Simulation summary

transition-state theory on r2SCAN+rVV10 predicts that the etch step (*O)3Si(CH3) + HCl(g) → (*O)3SiCl + CH4(g) (HCl replacing CH3) on a-SiO$_2$ with Si-CH$_3$ species at an areal density of 4.1 nm⁻² (initial coordination shell of the reacting Si: 3 O at 1.61, 1.64 and 1.66 Å plus 1 C at 1.84 Å, scissile bond 1.84 Å, supercell area 1.45 nm²) (remark: this method missed its lab check on barriers; may include the release of crowding strain; one patch of a glass that a learned potential made; one site of one small amorphous model) has a log10 of the rate of crossing the barrier in s⁻¹ (from the gas at 1 Torr, per free site, 25 °C) of -27.8, a log10 of the rate of crossing the barrier in s⁻¹ (from the gas at 1 Torr, per free site, 250 °C) of -14.8, a log10 of the rate of crossing the barrier in s⁻¹ (from the gas at 1 Torr, per free site, 600 °C) of -7.7, a log10 of the rate constant of crossing the barrier in s⁻¹ (from the adsorbed state, 25 °C) of -24.2, a log10 of the rate constant of crossing the barrier in s⁻¹ (from the adsorbed state, 250 °C) of -8.8 and a log10 of the rate constant of crossing the barrier in s⁻¹ (from the adsorbed state, 600 °C) of -0.6.

transition-state theory on rev-vdW-DF2//r2SCAN+rVV10 predicts that the etch step (*O)(*Si)(*SiH)SiF + HF(g) → (*Si)(*SiH)SiF2···*OH (HF adding across the Si-O back bond; O inserted in one of its back bonds) on dimerized Si(100)-(2×1) with one terminal Si-H bond per dimer atom (cell area 1.18 nm²) (remark: r2SCAN+rVV10 missed its lab check on barriers) has a log10 of the rate of crossing the barrier in s⁻¹ (from the gas at 1 Torr, per free site, 25 °C) of -8.2, a log10 of the rate of crossing the barrier in s⁻¹ (from the gas at 1 Torr, per free site, 250 °C) of -3.5, a log10 of the rate of crossing the barrier in s⁻¹ (from the gas at 1 Torr, per free site, 600 °C) of -1.0, a log10 of the rate constant of crossing the barrier in s⁻¹ (from the adsorbed state, 25 °C) of -4.7, a log10 of the rate constant of crossing the barrier in s⁻¹ (from the adsorbed state, 250 °C) of 2.4 and a log10 of the rate constant of crossing the barrier in s⁻¹ (from the adsorbed state, 600 °C) of 6.2.

transition-state theory on r2SCAN+rVV10 predicts that the reaction SiH4(g) → SiH3* + H* (dissociative adsorption) at the two atoms of one dimer (bare Si and bare Si) on clean Si(001)-2×1 with one Ge atom at the nearest top-layer site of the same type, not bonded to the site (2.36 nm² supercell) (remark: this method missed its lab check on barriers) has a log10 of the rate of crossing the barrier in s⁻¹ (from the gas at 1 Torr, per free site, 400 °C) of 3.6, a log10 of the rate of crossing the barrier in s⁻¹ (from the gas at 1 Torr, per free site, 600 °C) of 3.5, a log10 of the rate of crossing the barrier in s⁻¹ (from the gas at 1 Torr, per free site, 800 °C) of 3.4, a log10 of the rate of crossing the barrier in s⁻¹ (from the gas at 1 Torr, per free site, 1000 °C) of 3.5, a log10 of the rate constant of crossing the barrier in s⁻¹ (from the adsorbed state, 400 °C) of 10.3 and a log10 of the rate constant of crossing the barrier in s⁻¹ (from the adsorbed state, 600 °C) of 10.7.